crystal; symmetry; system; theory; result
Cd7Hg8PtSe8Te8; P1; -; r2SCAN+rVV10; "density 7.11 g/cm³; energy above competing phases 107 meV/atom; cohesive energy 2.30 eV/atom"
Rb2SiTe5; I4/mcm; -; DFT (r2SCAN); "density 4.66 g/cm³; energy above competing phases 27 meV/atom; cohesive energy 2.80 eV/atom"
Hf7Zn6; I4/mmm; -; DFT (r2SCAN); "density 11.60 g/cm³; energy above competing phases 8 meV/atom; cohesive energy 4.33 eV/atom; states at Fermi level 0.31 per eV per atom"
Mn4Ni15Sb; P4/mmm; -; DFT (r2SCAN); "density 8.84 g/cm³; energy above competing phases 10 meV/atom; cohesive energy 4.44 eV/atom; states at Fermi level 0.48 per eV per atom"
GeV5; Cmmm; -; DFT (r2SCAN); "density 6.80 g/cm³; energy above competing phases 49 meV/atom; cohesive energy 4.76 eV/atom; states at Fermi level 0.73 per eV per atom"
Bi4Se7Si; P-3m1; -; vdW-DF-cx; "density 7.29 g/cm³; energy above competing phases 74 meV/atom"
scandium monoxide; Fm-3m; -; DFT (r2SCAN); "density 4.61 g/cm³; cohesive energy 6.55 eV/atom; states at Fermi level 0.453 per eV per atom"
Li2N5Ta3; C2/m; -; DFT (r2SCAN); "density 10.49 g/cm³; energy above competing phases 22 meV/atom; cohesive energy 6.39 eV/atom; states at Fermi level 0.15 per eV per atom"
V3Si2O8; P21/c; -; DFT (r2SCAN); "density 3.94 g/cm³; energy above competing phases 46 meV/atom; cohesive energy 6.27 eV/atom"
Co3Ge2Mn; P-3m1; -; DFT (r2SCAN); "density 8.89 g/cm³; energy above competing phases 52 meV/atom; cohesive energy 4.36 eV/atom; states at Fermi level 0.30 per eV per atom"
ZrNi3Ge2; C2/m; no spin; r2SCAN+rVV10; "density 8.33 g/cm³; cohesive energy 5.37 eV/atom; states at Fermi level 0.563 per eV per atom"
CaCd2O3; P-3m1; -; DFT (r2SCAN); "density 6.55 g/cm³; energy above competing phases 5 meV/atom; cohesive energy 4.03 eV/atom"